Computed values

Calculations on the net reaction W(CH₃)₆(gas) + 6 H₂O₂(gas) → W(solid) + 6 CO₂(gas) + 15 H₂(gas) with ωB97M(2) with measured sublimation enthalpies (remark: the same calculation in ωB97M-V missed its lab check) yield an enthalpy of reaction at 298 K of -18.37 eV.
Calculations on a Cu atom (in CHCuO2; bonded to 2 O and C, and to 2 O of the surface) of the adsorbed product of the step O-Cu(hfac)* + HCOOH → O-Cu(O2CH)* + Hhfac (earlier: Cu(hfac)2 binds at O-H and loses hfac as Hhfac) on OH-terminated α-cristobalite SiO₂(101) bearing 4.9 single Si–OH groups per square nanometer (0.61 nm⁻² coverage) with r2SCAN ΔSCF on r2SCAN+rVV10 geometries (remark: its lab check passed, but had no case like this; its calibration, in a metal, may not carry over; the product may have lower forms; less sure, as electrons probably drifted into a level that the hole pulls down; about the mean of a spin-split line; less sure for a transition metal in a compound) yield a Cu 2p3/2 binding energy (referenced to the vacuum level of the adsorbate-free surface, calibrated to one measured line) of 940.06 eV.
Calculations on the decomposition of surface-bound HCOOH to surface-bound CHOH and O on Ru(0001) with 5.9 coadsorbed Cl atoms per nm² (supercell area of 1.02 nm²) with harmonic transition-state theory on rev-vdW-DF2 (remark: this method missed its lab check on clean surfaces' barriers) yield a log10 of the rate constant of the forward reaction in s⁻¹ at 200 °C of 1.0, a log10 of the rate constant of the forward reaction in s⁻¹ at 300 °C of 2.9 and a log10 of the rate constant of the forward reaction in s⁻¹ at 400 °C of 4.3.
With DFT-r2SCAN, we obtain for Zr substituting for Co at the coincidence interface of Si-terminated CoSi₂(111) with Ta-terminated WC-type TaN(0001) (substituting at the most open Co lattice site, areal density one solute per 0.86 nm², 7:12 cell matching, rotation angle 10.9°, TaN in-plane strains of -2.2% and -2.2%) (remark: not checked against measurements; an idealized interface, with no sites tried inside the TaN) a segregation energy from its most stable form, off the lattice sites beside an empty Co site, in bulk CoSi2 (negative if bound) of -1.81 eV.
With DFT-HSE06, we obtain for the W_Hf-F_O associate in HZO [Pc, monoclinic] (polar orthorhombic phase, Hf and Zr in alternate (001) planes, charge -1, spin 1, on the O site with 2 Hf and 1 Zr at a mean 2.11 Å, about C1 symmetry, nucleus: F with 1 Zr at 2.29 Å, 1 Hf at 2.30 Å, 1 W at 2.32 Å and 2 O at 2.52 to 2.58 Å, part of the defect, 2.32 Å from the atom with the most spin) a site spin magnetisation (Voronoi-cell integration) of 0.044 electrons, a s-projected spin magnetization within the atom's PAW sphere of 0.001 electrons and a p-orbital spin population in the atom's PAW sphere of 0.004 electrons.
With binary-encounter-Bethe (BEB) theory on G0W0 levels//ωB97X-D3(BJ), we obtain for gaseous MoF4 (name: molybdenum tetrafluoride) (remark: not checked against measurements) a total ionization cross section at an incident electron energy of 100 eV of 9.10 Å², a total ionization cross section at an incident electron energy of 200 eV of 8.34 Å², a total ionization cross section at an incident electron energy of 500 eV of 5.51 Å² and a total ionization cross section at an incident electron energy of 1000 eV of 3.51 Å².
Calculations on the Nb_Hf-N_O associate in monoclinic hafnium dioxide (charge state 0, at the O site coordinated by 4 Hf at 2.14–2.25 Å) with DFT-r2SCAN (remark: such values missed their lab check) yield an average change in oxygen 1s binding energy from its perfect-crystal value for 2 atoms 3.3 Å from the defect center (initial-state approximation) of -0.02 eV, an O 1s EB(defective) − EB(pristine) in the initial-state picture for an atom 3.4 Å from the defect centre of -0.01 eV, an O 1s EB(defective) − EB(pristine) in the initial-state picture for an atom 3.7 Å from the defect centre of -0.01 eV and an O 1s EB(defective) − EB(pristine) in the initial-state picture for an atom 4.7 Å from the defect centre of -0.10 eV.
Calculations on the band of the C-H stretch of CH3 bonded to O (the 2nd highest in wavenumber of 3 such; one mode per cell) at the reacting site before the step OMe* + H* → MeOH (earlier: MeOH dissociates at a bond to H) on clean Ir(111) (1.0 nm² surface cell) with r2SCAN+rVV10 (remark: such values missed their lab check in r2SCAN+rVV10) yield a harmonic wavenumber of 2850 cm⁻¹, a fundamental frequency in the Morse oscillator model of 2698 cm⁻¹ and a harmonic wavenumber after deuteration (H → D) of 2102 cm⁻¹.
With PBEsol on HSE06 geometries, we obtain for Co_Y in bixbyite yttrium(III) oxide (charge -2, spin 1, on the Y site with 6 O at a mean 2.28 Å, about C1 symmetry, nucleus: O with 1 Co at 2.01 Å and 3 Y at 2.23 to 2.30 Å, 2.01 Å from the atom with the most spin) an isotropic hyperfine interaction with the oxygen-17 nucleus of -5.28 MHz, a ¹⁷O anisotropic HFCC A_aniso (A∥ = A_iso + 2A_aniso) of 1.93 MHz, a quadrupolar coupling constant χ of oxygen-17 of -2.25 MHz and a site spin magnetisation (Voronoi-cell integration) of 0.036 electrons.
With harmonic transition-state theory on rev-vdW-DF2, we obtain for bond scission in adsorbed SiHCl₂ yielding SiCl₂* + H* on the Ni/Si termination of NiSi(010) (Miller indices for b < a < c) (remark: this method missed its lab check on barriers) a log10 of the rate constant of the forward reaction in s⁻¹ at 200 °C of 9.1, a log10 of the rate constant of the forward reaction in s⁻¹ at 300 °C of 9.9, a log10 of the rate constant of the forward reaction in s⁻¹ at 400 °C of 10.4 and a log10 kb (s⁻¹ per site, unit coverages) at 300 °C of 4.3.
Calculations on a Ga atom (bonded to 4 O at 1.82 to 1.86 Å) (the 2nd highest in coupling of 3 such) in amorphous InGaZnO4 (cooled at 3 K/ps) (defect-free, quenched sample 6) with LAK on r2SCAN geometries (remark: such values missed their lab check; a learned potential made the glass; the sign means little, as η is near 1) yield a quadrupole interaction constant C_Q of the ⁷¹Ga nucleus of -8.2 MHz.
Calculations on a supported Ti2 cluster on the bare (101̄0) facet of ZnO in the wurtzite (B4) structure (lowest-energy structure found, surface reactions included) with HSE06+D3(BJ)//r2SCAN+rVV10 (remark: the same calculation in r2SCAN+rVV10 missed its lab check; may include a change of the surface itself; an atom lies within the surface; it reacts with the surface, and a lower structure may well be missing; the program warned about an electronic state) yield a binding energy per atom relative to isolated adatoms (positive = bound) of 0.32 eV.
With B3LYP-D4/C-PCM, we obtain for the third transition state in the aqueous cleavage of the Si-N bond of SiF3-N(SiH3)2 (a cluster model of silicon nitride) by water (4 further explicit waters, in pure water, associative path; at this point: H transfer) a Si–N(leaving group) distance of 1.827 angstrom and an imaginary frequency magnitude of 1026 cm⁻¹.
With rev-vdW-DF2, we obtain for a bilayer of boron phosphide on MoSSe (S-Mo-Se from the bottom) in AbA Ca stacking (atomic planes listed from the bottom, A/B/C for anions, layers strained to share one in-plane unit cell) (remark: not checked against measurements; sensitive to the choice of valence shells) an energy difference from the AbA Bc stacking of 45.46 meV per unit cell and a van der Waals gap (distance between facing atomic planes) of 3.649 angstrom.
Calculations on Os_In in bixbyite indium sesquioxide [Ia3̄, cubic] (In site in a shell of 6 O, mean radius 2.19 Å, charge states +3 and +2 with net moments of 2 μB and 3 μB respectively, the +2 state being metastable) with DD-r2SCAN + one-dimensional multiphonon theory with HSE06 coupling (remark: from an extrapolated curve; other routes probably dominate; such values missed their lab check badly, and real capture can be far faster) yield an electron-capture cross section of the +3 charge state at 300 K, direct multiphonon process of 2.1e-20 cm².
With DFT-PBEsol, we obtain for planar-constrained hexagonal h-AlN with 8.33% of the cations replaced by Ga and 8.33% by Y (fully relaxed Al₄₀Ga₄Y₄N₄₈ supercell, one special quasi-random structure) (remark: not checked against measurements) a unit-cell edge length a of 3.366 angstrom and a unit-cell dimension along the c axis of 4.265 angstrom.